DFT results

We ran PBEsol on trigonal MgCdSSe (P3m1) (under 2 GPa) and found that its calculated band gap is 1.30 eV.
We ran WC on hexagonal LiSrAs (P6$_{3}$/mmc) and found that its mean electron effective mass is 0.40 electron masses.
We ran r2SCAN on rhombohedral InAl$_{3}$PSb$_{3}$ (R3m) and found that its hole mass (harmonic mean over directions) is 0.197 m_e.
We ran MACE-MPA-0 (machine-learned potential) on hexagonal Mg$_{2}$CaBN$_{3}$ (P6$_{3}$/mmc) and found that its volume is 14.5 Å³ per atom.
When NaTlIn2Cl4 (P2/m) is calculated with SevenNet-0 (machine-learned potential) (remark: without LO-TO splitting), the highest zone-center phonon frequency is 168 cm⁻¹.
When orthorhombic Ra$_{3}$BaO$_{4}$ (Cmmm) is calculated with optPBE-vdW (remark: without LO-TO splitting), the highest zone-center phonon frequency is 368 cm⁻¹.
We ran vdW-DF-cx on orthorhombic Zr$_{2}$AuGa (Pmm2) and found that its density of states within about 0.2 eV of the Fermi level is 0.711 states/eV per atom and its mean Fermi velocity is 3.193 10⁵ m/s.
When monoclinic In$_{4}$GaAs$_{3}$Sb$_{2}$ (Cm) is calculated with SevenNet-l3i5+D3(BJ) (machine-learned potential), the volume is 29.7 Å³ per atom.
We ran HISS on tetragonal In$_{2}$Ga$_{2}$BSb$_{5}$ (I$\bar{4}$m2) (remark: doubtful) and found that its calculated band gap is 0.33 eV.
We ran PBEsol on orthorhombic ordered Sn$_{0.25}$Ge$_{0.75}$O$_{2}$ (Immm) and found that its calculated smallest direct gap is 1.203 eV.
When tetragonal AlCo$_{2}$Ni (P4/mmm) is calculated with HISS (remark: doubtful: it relaxed to a cell whose proportions differ from the given one's by over 8%), the volume is 11.6 Å³ per atom.
We ran PET-MAD-S 1.6 (machine-learned potential) on KInCl4 (I41/a) and found that its shear modulus (Hill average) is 6.54 GPa, its Young's modulus (Hill average) is 17.08 GPa, its elastic constant C11 is 25.20 GPa, its elastic constant C12 is 11.78 GPa, its elastic constant C13 is 10.04 GPa and its elastic constant C33 is 19.65 GPa.
When monoclinic Mg$_{4}$Zn$_{2}$S$_{4}$TeSe (Cm) is calculated with LDA, the volume is 23.2 Å³ per atom.
We ran HSE06 on Ta2Ru (Fmmm) and found that its density of states within about 0.4 eV of the Fermi level is 0.568 states/eV per atom.
When GeSi3 (P-4m2) (+0.8% uniaxial strain along [100]) is calculated with PBEsol, the calculated band gap is 0.32 eV.
We ran PBEsol on CuMg2AlS4 (I-4) and found that its volume is 20.2 Å³ per atom.